Relaxed structures from a DFT study of Cu on Ga's site at the Ga core of the perfect 60° dislocation in GaAs (F-43m)

They can include metastable forms and reference structures, such as a clean host or a free molecule. Learned potentials proposed many of the starting structures, and made any amorphous part.

The defect in the dipole's cell (As288CuGa287), relaxed in r2SCAN:
576
Lattice="18.9511 -19.7375 -0.8986 22.6495 19.7375 0.508 0 0 16.0337" pbc="T T T"
As 24.83 -0.407 -0.195
Ga 27.064 0.526 -0.217
As 23.023 -3.691 0.019
Ga 18.335 -2.879 0.002
Ga 25.336 -2.853 0.028
Ga 23.186 -6.161 0.145
As 16.098 -3.755 0.086
As 20.644 -16.859 0.203
Ga 23.024 -16.024 0.202
As 23.188 -13.556 0.233
As 25.607 -10.271 0.233
Ga 20.927 -9.447 0.22
As 20.876 -6.983 0.163
As 27.959 -6.914 0.213
Ga 16.261 -6.197 0.22
As 30.337 -3.426 0.204
Ga 16.113 -16.036 0.256
As 16.268 -13.581 0.316
Ga 25.553 -12.763 0.252
Ga 18.575 -12.738 0.258
As 18.621 -10.281 0.262
Ga 27.953 -9.434 0.275
Ga 30.301 -5.982 0.28
Ga 14.054 -9.49 0.377
As 14.004 -7.066 0.384
Ga 11.643 -3.024 0.412
As 11.137 -0.648 0.386
As 11.766 -10.305 0.5
Ga 32.876 -2.732 0.494
Ga 9.469 -6.378 0.613
As 7.158 -7.062 0.715
As 9.469 -3.994 0.739
As 40.428 -0.436 0.656
As 33.488 -0.31 0.723
Ga 35.898 0.44 0.683
As 36.448 2.865 0.823
Ga 5.17 -2.858 0.871
Ga 32.063 3.941 0.941
Ga 34.41 7.024 0.94
Ga 1.198 0.441 1.041
As 32.086 6.33 1.033
As 5.71 -0.441 1.068
Ga 8.136 0.33 1.067
As 8.824 2.744 1.138
As 29.808 3.025 1.095
Ga 29.805 10.264 1.146
Ga 27.588 7.031 1.162
As 27.521 9.465 1.24
Ga 11.36 3.452 1.27
As 11.315 6.004 1.255
Ga 13.652 6.925 1.335
As 13.657 9.447 1.282
Ga 25.331 13.587 1.335
As 18.407 6.153 1.419
As 25.318 6.189 1.371
Ga 20.713 6.982 1.416
As 20.67 9.443 1.382
Ga 16.002 10.272 1.355
Ga 22.975 10.28 1.352
As 23.027 12.738 1.378
As 16.063 12.761 1.357
Ga 18.424 13.557 1.397
As 25.503 16.04 1.414
As 16.259 2.835 1.473
As 23.219 2.858 1.537
Ga 18.564 3.688 1.509
Ga 25.46 3.741 1.451
As 18.622 16.021 1.454
Ga 20.996 16.863 1.461
As 14.447 -0.543 1.55
Ga 16.676 0.387 1.678
As 21.361 -0.437 1.769
As 28.273 -0.367 1.829
Ga 23.62 0.421 1.765
As 19.519 -3.714 2.028
Ga 21.797 -2.879 1.995
As 26.605 -3.655 2.076
Ga 14.931 -2.93 2.072
Ga 28.952 -2.769 2.144
Ga 30.264 0.911 2.122
As 17.195 -16.884 2.246
Ga 19.532 -16.021 2.213
Ga 22.036 -12.732 2.236
As 22.09 -10.266 2.227
Ga 24.421 -9.451 2.226
As 17.417 -7.013 2.224
As 24.387 -6.974 2.165
Ga 19.696 -6.169 2.159
Ga 26.715 -6.135 2.193
As 19.705 -13.563 2.255
Ga 15.166 -12.731 2.331
As 29.118 -10.315 2.299
Ga 17.476 -9.459 2.27
As 31.475 -6.883 2.315
As 15.19 -10.297 2.366
Ga 12.865 -6.269 2.406
As 12.748 -3.856 2.396
Ga 10.627 -9.53 2.529
Ga 33.854 -6.12 2.456
As 34.016 -3.636 2.503
As 10.609 -7.13 2.59
Ga 36.452 -2.863 2.565
Ga 6.073 -6.214 2.744
As 36.969 -0.432 2.673
Ga 39.35 0.419 2.667
As 6.158 -3.781 2.848
Ga 8.46 -3.098 2.786
Ga 32.566 0.702 2.791
Ga 35.423 3.791 2.83
As 33.122 3.08 2.936
As 35.52 6.209 2.926
As 2.272 -0.414 3.039
As 9.048 -0.73 3.092
Ga 4.65 0.437 3.07
As 5.206 2.865 3.102
Ga 7.655 3.622 3.136
Ga 28.762 3.877 3.132
Ga 30.977 7.099 3.071
As 30.955 9.504 3.131
As 7.76 6.115 3.162
As 28.702 6.29 3.195
Ga 10.139 6.893 3.238
As 12.671 2.706 3.314
Ga 12.487 10.323 3.265
Ga 26.398 10.291 3.26
As 26.426 12.731 3.317
Ga 13.147 0.235 3.432
Ga 14.992 3.638 3.434
As 14.88 6.124 3.364
As 21.883 6.162 3.428
Ga 17.208 6.967 3.409
Ga 24.163 7.008 3.37
As 17.18 9.444 3.368
As 24.112 9.457 3.35
Ga 19.509 10.263 3.385
As 19.572 12.729 3.399
Ga 21.901 13.564 3.392
Ga 24.433 16.89 3.433
As 19.772 2.859 3.541
As 26.592 2.913 3.475
Ga 22.047 3.708 3.522
As 22.098 16.022 3.455
As 17.899 -0.444 3.731
Ga 20.16 0.412 3.733
As 24.818 -0.435 3.81
Ga 27.038 0.497 3.767
As 23.014 -3.708 4.029
Ga 18.336 -2.879 4.011
Ga 25.321 -2.871 4.037
As 16.099 -3.753 4.094
As 20.645 -16.859 4.208
Ga 23.025 -16.024 4.208
As 23.187 -13.556 4.24
As 25.605 -10.272 4.241
Ga 20.923 -9.452 4.228
As 20.871 -6.991 4.172
As 27.958 -6.917 4.222
Ga 16.265 -6.194 4.229
Ga 23.178 -6.171 4.154
As 30.34 -3.434 4.214
Ga 16.105 -16.035 4.254
As 16.265 -13.582 4.321
Ga 25.552 -12.763 4.26
Ga 18.572 -12.74 4.264
As 18.617 -10.285 4.269
Ga 27.953 -9.436 4.284
Ga 30.301 -5.988 4.291
Ga 14.062 -9.482 4.387
As 14.009 -7.06 4.393
Ga 11.644 -3.021 4.42
As 11.137 -0.646 4.393
As 11.779 -10.292 4.51
Ga 32.883 -2.742 4.504
Ga 9.471 -6.374 4.622
As 7.16 -7.055 4.724
As 9.47 -3.99 4.749
As 40.428 -0.436 4.662
As 33.522 -0.326 4.745
Ga 35.921 0.439 4.694
As 36.437 2.869 4.816
Ga 5.171 -2.858 4.877
Ga 1.198 0.442 5.048
Ga 32.126 3.965 4.988
Ga 34.433 7.04 4.956
As 5.71 -0.441 5.076
Ga 8.136 0.33 5.074
As 8.824 2.745 5.146
As 29.892 3.101 5.142
As 32.121 6.353 5.052
Ga 27.566 7.063 5.225
Ga 29.811 10.274 5.159
Ga 11.361 3.453 5.279
As 11.316 6.005 5.264
Ga 13.652 6.925 5.344
As 13.657 9.447 5.291
As 27.521 9.486 5.253
Ga 25.333 13.585 5.338
As 18.407 6.154 5.429
As 25.312 6.189 5.374
Ga 20.713 6.984 5.425
As 20.67 9.445 5.391
Ga 16.003 10.272 5.363
Ga 22.974 10.282 5.361
As 23.027 12.739 5.387
As 16.064 12.759 5.365
Ga 18.424 13.556 5.406
As 25.504 16.039 5.42
As 16.258 2.836 5.484
As 23.212 2.86 5.546
Ga 18.561 3.689 5.52
Ga 25.446 3.745 5.465
As 18.623 16.02 5.462
Ga 20.997 16.864 5.468
As 14.446 -0.541 5.558
Ga 16.676 0.387 5.687
As 21.365 -0.44 5.778
As 28.27 -0.355 5.823
Ga 23.622 0.421 5.772
As 19.519 -3.715 6.037
Ga 21.795 -2.881 6.004
As 26.605 -3.654 6.084
Ga 14.932 -2.928 6.081
Ga 28.951 -2.766 6.148
Ga 30.274 0.902 6.075
As 17.196 -16.882 6.244
Ga 19.532 -16.021 6.216
Ga 22.036 -12.732 6.244
As 22.09 -10.266 6.235
Ga 24.421 -9.451 6.234
As 17.419 -7.012 6.233
As 24.388 -6.975 6.174
Ga 19.697 -6.17 6.168
Ga 26.715 -6.134 6.202
As 19.705 -13.562 6.262
Ga 15.177 -12.729 6.343
As 29.117 -10.315 6.308
Ga 17.48 -9.458 6.279
As 31.476 -6.885 6.326
As 15.196 -10.295 6.375
Ga 12.868 -6.265 6.415
As 12.749 -3.852 6.404
Ga 10.635 -9.523 6.538
Ga 33.855 -6.124 6.466
As 34.019 -3.642 6.514
As 10.612 -7.124 6.599
Ga 36.455 -2.864 6.573
As 36.981 -0.434 6.685
Ga 39.358 0.419 6.677
Ga 6.074 -6.209 6.753
Ga 8.462 -3.095 6.795
Ga 32.578 0.723 6.782
Ga 35.46 3.79 6.85
As 6.159 -3.777 6.857
As 35.536 6.211 6.937
As 2.271 -0.414 7.047
As 33.172 3.082 6.957
As 9.051 -0.727 7.101
Ga 4.649 0.436 7.078
As 5.203 2.865 7.11
Ga 7.653 3.622 7.144
Ga 30.993 7.112 7.084
As 30.962 9.514 7.143
Ga 28.764 3.902 7.165
As 7.758 6.114 7.171
As 28.715 6.31 7.221
Ga 10.138 6.893 7.247
As 12.674 2.708 7.324
Ga 12.487 10.322 7.275
Ga 26.394 10.306 7.273
As 26.425 12.742 7.327
Ga 13.147 0.236 7.441
Ga 14.996 3.639 7.445
As 14.881 6.125 7.374
As 21.886 6.162 7.436
Ga 17.209 6.967 7.419
Ga 24.165 7.009 7.381
As 17.18 9.445 7.378
As 24.113 9.458 7.359
Ga 19.51 10.264 7.395
As 19.572 12.73 7.408
Ga 21.901 13.565 7.401
Ga 24.433 16.889 7.44
As 26.604 2.917 7.473
Ga 22.047 3.707 7.534
As 22.098 16.024 7.464
As 19.774 2.859 7.553
As 17.9 -0.444 7.738
Ga 20.161 0.411 7.74
As 24.831 -0.428 7.818
Ga 27.056 0.503 7.784
As 23.018 -3.705 8.037
Ga 18.336 -2.878 8.019
Ga 25.325 -2.865 8.046
As 16.1 -3.752 8.103
As 20.639 -16.858 8.216
Ga 23.021 -16.024 8.217
As 23.186 -13.557 8.249
As 25.605 -10.272 8.25
Ga 20.926 -9.45 8.238
As 20.874 -6.989 8.18
As 27.958 -6.916 8.231
Ga 16.266 -6.193 8.237
Ga 23.181 -6.168 8.162
As 30.338 -3.429 8.221
Ga 16.131 -16.035 8.265
As 16.274 -13.58 8.332
Ga 25.551 -12.763 8.269
Ga 18.577 -12.739 8.275
As 18.622 -10.283 8.279
Ga 27.952 -9.435 8.293
Ga 30.3 -5.985 8.299
Ga 14.066 -9.479 8.395
As 14.011 -7.057 8.401
Ga 11.645 -3.018 8.43
As 11.137 -0.643 8.404
As 11.784 -10.289 8.519
Ga 32.882 -2.739 8.509
Ga 9.473 -6.37 8.63
As 7.161 -7.05 8.734
As 40.429 -0.434 8.675
As 33.512 -0.322 8.741
Ga 35.919 0.438 8.698
As 9.471 -3.987 8.758
As 36.476 2.862 8.824
Ga 5.171 -2.857 8.886
Ga 32.145 3.968 8.993
Ga 34.442 7.042 8.964
As 5.71 -0.439 9.085
Ga 8.136 0.331 9.083
Ga 1.199 0.442 9.058
As 29.912 3.114 9.144
As 32.131 6.357 9.063
As 8.823 2.745 9.155
Ga 27.566 7.084 9.246
Ga 29.814 10.28 9.171
Ga 11.359 3.453 9.287
As 11.315 6.005 9.273
As 13.657 9.447 9.301
As 27.52 9.502 9.262
Ga 25.332 13.589 9.349
As 18.411 6.153 9.439
As 25.318 6.192 9.382
Ga 13.652 6.925 9.353
Ga 20.717 6.983 9.435
As 20.671 9.444 9.4
Ga 16.002 10.272 9.373
Ga 22.975 10.282 9.371
As 23.027 12.739 9.395
As 16.064 12.76 9.376
Ga 18.425 13.557 9.415
As 25.503 16.042 9.43
As 16.267 2.837 9.497
Ga 18.574 3.689 9.535
Ga 25.464 3.749 9.477
As 18.622 16.022 9.473
Ga 20.997 16.865 9.478
As 14.448 -0.539 9.567
As 23.227 2.863 9.555
Ga 16.679 0.388 9.695
As 21.369 -0.437 9.783
As 28.284 -0.336 9.847
Ga 23.627 0.423 9.778
As 19.521 -3.713 10.045
Ga 21.798 -2.878 10.011
As 26.61 -3.646 10.092
Ga 14.933 -2.926 10.089
Ga 19.534 -16.021 10.231
As 22.092 -10.265 10.245
Ga 24.423 -9.448 10.244
As 17.42 -7.01 10.242
As 24.39 -6.971 10.183
Ga 19.699 -6.168 10.176
Ga 26.718 -6.127 10.21
Ga 28.956 -2.751 10.157
Ga 30.275 0.939 10.152
As 17.197 -16.882 10.265
As 19.707 -13.562 10.273
Ga 22.037 -12.731 10.255
As 29.117 -10.314 10.317
Ga 17.482 -9.457 10.288
As 31.475 -6.881 10.334
Ga 15.181 -12.726 10.352
As 15.198 -10.293 10.384
Ga 12.87 -6.264 10.423
As 12.75 -3.851 10.413
Ga 10.635 -9.521 10.545
Ga 33.854 -6.119 10.475
As 34.015 -3.635 10.523
As 10.613 -7.123 10.607
Ga 36.451 -2.861 10.583
As 36.969 -0.43 10.699
Ga 39.35 0.421 10.688
Ga 6.073 -6.209 10.763
Ga 8.461 -3.096 10.805
Ga 32.59 0.724 10.787
Ga 35.494 3.79 10.847
As 6.158 -3.777 10.866
As 33.217 3.074 10.94
As 35.542 6.212 10.945
As 9.05 -0.728 11.11
As 2.272 -0.414 11.057
Ga 4.65 0.437 11.088
As 5.202 2.865 11.119
Ga 30.994 7.111 11.092
Ga 7.652 3.622 11.153
Ga 28.789 3.928 11.161
As 7.758 6.115 11.18
As 28.708 6.33 11.235
As 30.963 9.515 11.152
As 12.671 2.706 11.331
Ga 10.138 6.894 11.255
Ga 12.486 10.325 11.283
Ga 26.394 10.307 11.288
As 26.424 12.744 11.337
Ga 13.146 0.234 11.449
As 14.88 6.124 11.381
As 21.892 6.161 11.446
Ga 17.208 6.967 11.427
Ga 24.172 7.01 11.392
As 17.18 9.444 11.386
As 24.113 9.458 11.367
Ga 19.51 10.264 11.403
As 19.572 12.73 11.417
Ga 21.901 13.565 11.41
As 26.63 2.927 11.489
Ga 14.993 3.637 11.451
As 22.097 16.024 11.473
Ga 24.433 16.89 11.45
As 19.8 2.862 11.57
Ga 22.086 3.709 11.557
As 17.905 -0.44 11.747
Ga 20.169 0.414 11.748
As 24.827 -0.422 11.825
Ga 27.05 0.507 11.799
As 23.02 -3.701 12.045
Ga 18.339 -2.876 12.027
As 16.101 -3.751 12.111
Ga 25.327 -2.858 12.052
As 20.643 -16.859 12.229
Ga 23.023 -16.024 12.228
Ga 20.926 -9.449 12.246
As 20.875 -6.987 12.189
As 27.959 -6.911 12.239
Ga 16.266 -6.193 12.246
Ga 23.182 -6.165 12.17
As 30.339 -3.422 12.23
Ga 16.12 -16.036 12.284
As 16.271 -13.581 12.343
As 23.188 -13.556 12.259
Ga 25.553 -12.762 12.278
Ga 18.576 -12.739 12.285
As 18.621 -10.283 12.288
As 25.606 -10.269 12.259
Ga 27.953 -9.432 12.302
Ga 30.3 -5.979 12.308
Ga 14.064 -9.482 12.402
As 14.009 -7.06 12.41
Ga 11.644 -3.019 12.438
As 11.137 -0.644 12.413
As 11.778 -10.294 12.526
Ga 32.88 -2.728 12.52
Ga 9.473 -6.371 12.639
As 7.161 -7.05 12.742
As 40.426 -0.435 12.683
Ga 35.903 0.44 12.715
As 9.471 -3.989 12.767
As 33.495 -0.31 12.765
As 36.458 2.865 12.849
Ga 5.17 -2.858 12.896
Ga 32.178 3.943 12.958
Ga 34.433 7.037 12.968
As 5.71 -0.44 13.094
Ga 8.136 0.33 13.092
Ga 1.197 0.442 13.067
As 29.937 3.146 13.116
As 32.122 6.335 13.069
As 8.823 2.744 13.163
Ga 29.812 10.28 13.179
Ga 11.359 3.452 13.295
As 11.315 6.004 13.281
Ga 27.593 7.083 13.294
As 13.656 9.448 13.308
As 27.52 9.503 13.274
As 18.408 6.152 13.445
As 25.33 6.201 13.393
Ga 13.651 6.926 13.36
Ga 20.716 6.981 13.442
As 20.67 9.443 13.408
Ga 16.002 10.273 13.38
Ga 22.975 10.28 13.38
As 23.027 12.738 13.404
As 16.063 12.761 13.383
Ga 18.424 13.558 13.423
Ga 25.331 13.588 13.36
As 25.503 16.041 13.44
As 16.26 2.834 13.5
Ga 18.565 3.687 13.536
Ga 25.559 3.768 13.527
As 18.621 16.022 13.481
Ga 20.995 16.865 13.487
As 14.446 -0.545 13.576
As 23.289 2.874 13.588
Ga 16.676 0.385 13.702
As 21.373 -0.427 13.794
Ga 23.636 0.429 13.79
As 28.27 -0.321 13.856
Ga 21.802 -2.87 14.018
As 19.524 -3.708 14.053
As 26.614 -3.637 14.099
Ga 14.93 -2.932 14.098
Ga 30.231 1.013 14.108
Ga 19.534 -16.021 14.241
As 24.393 -6.967 14.191
Ga 19.7 -6.165 14.184
Ga 26.721 -6.122 14.219
Ga 28.959 -2.734 14.163
As 17.197 -16.883 14.276
As 19.707 -13.562 14.282
Ga 22.038 -12.73 14.263
As 22.093 -10.263 14.253
As 29.118 -10.314 14.324
Ga 17.481 -9.457 14.296
Ga 24.424 -9.446 14.252
As 17.42 -7.009 14.25
As 31.475 -6.882 14.341
Ga 15.174 -12.728 14.36
As 15.194 -10.294 14.393
Ga 12.862 -6.275 14.431
As 12.746 -3.86 14.421
Ga 33.854 -6.118 14.482
As 34.014 -3.634 14.531
Ga 10.619 -9.544 14.551
As 10.603 -7.14 14.615
Ga 36.45 -2.861 14.591
As 36.969 -0.431 14.706
Ga 39.35 0.42 14.696
Ga 6.072 -6.211 14.772
Ga 8.46 -3.097 14.813
Ga 32.528 0.736 14.802
As 6.158 -3.778 14.875
Ga 35.456 3.792 14.87
As 33.162 3.083 14.972
As 35.529 6.211 14.955
As 9.049 -0.729 15.119
As 2.271 -0.414 15.065
Ga 4.65 0.436 15.096
As 5.204 2.865 15.128
Cu 28.878 3.788 15.109
Ga 30.927 7.06 15.08
Ga 7.653 3.622 15.162
As 7.759 6.115 15.188
As 28.684 6.133 15.21
As 30.943 9.477 15.154
As 12.671 2.705 15.339
Ga 10.139 6.893 15.263
Ga 12.487 10.324 15.291
Ga 26.397 10.304 15.298
As 26.424 12.741 15.348
As 14.879 6.123 15.388
Ga 17.208 6.966 15.434
Ga 24.169 7.003 15.401
As 17.18 9.444 15.394
As 24.114 9.454 15.376
Ga 19.509 10.263 15.411
As 19.572 12.729 15.424
Ga 21.901 13.564 15.418
Ga 13.146 0.233 15.458
Ga 14.992 3.637 15.459
Ga 22.06 3.705 15.546
As 21.886 6.16 15.452
As 22.097 16.023 15.481
Ga 24.432 16.889 15.459
As 19.781 2.858 15.565
As 26.738 2.963 15.565
As 17.9 -0.444 15.755
Ga 20.161 0.411 15.756
